DFT results

Formula	Case	Functional	Remark	Result
CoSi(100) slab with one O atom substituted at the Co site 0.9 Å below its Co/Si-terminated surface	oxygen relaxes away from the ideal site	rev-vdW-DF2	-	O height above the topmost atoms of the clean surface 0.50 Å; O offset from the lattice site 2.31 Å; d_min(O–Si) 1.71 Å; d_min(O–Co) 2.09 Å; net Bader charge of O -1.53 e; maximum displacement of the host atoms 0.25 Å
oxygen replacing one titanium atom 0.6 Å below the C54 TiSi2(131) surface terminated by silicon and titanium	a < b < c setting, O relaxes off-site	rev-vdW-DF2	metastable, as the impurity lies lower away from the site	O height above the topmost atoms of the clean surface 0.76 Å; O offset from the lattice site 2.02 Å; d_min(O–Si) 1.71 Å; net Bader charge of O -1.58 e; maximum displacement of the host atoms 0.24 Å
O in place of one W atom 3.1 Å below the Si-terminated tetragonal WSi2(112) surface	O relaxes off the site	rev-vdW-DF2	-	O height above the topmost atoms of the clean surface -2.44 Å; O offset from the lattice site 1.28 Å; d_min(O–Si) 1.79 Å; net Bader charge of O -1.70 e; maximum displacement of the host atoms 0.51 Å
transition state for O penetration into the Rh(111) surface	the most weakly bound atom of an adsorbed layer of 5.3 O atoms/nm² (3 per cell), with the others left on the surface, between its most stable site up to 2.15 Å deep and that 2.15 to 4.3 Å deep	rev-vdW-DF2	-	O height above the topmost atoms of the clean surface -1.88 Å; d_min(O–Rh) 1.84 Å; shortest distance from this oxygen atom to another oxygen atom of the layer 3.15 Å; net Bader charge of O -0.81 e